Computed values

| compound | symmetry | system | theory | net spin moment of the cell [μB] | largest spin moment on one atom [μB] |
|---|---|---|---|---|---|
| CaTi2O4-type Al₂MgO₄ | - | titanium dopant on an aluminum site (TiAl), 1 in 12 | DFT (PBEsol) | 1 | 0.662 |
| MgZnS2 | P-4m2 | Cu substituting for Mg, 1 in 8 | DFT-LDA | 1 | 0.327 |
| Br₆Li₂MnTl | No. 2 | neutral bromine vacancy (VBr) (site 3 of 3), 30-atom cell | r²SCAN+rVV10 | 13 | 4.408 |
| Br₄HgLi₂ | No. 111 | antimony dopant on a mercury site (SbHg), 1 in 4 | rev-vdW-DF2 | 0.997 | 0.284 |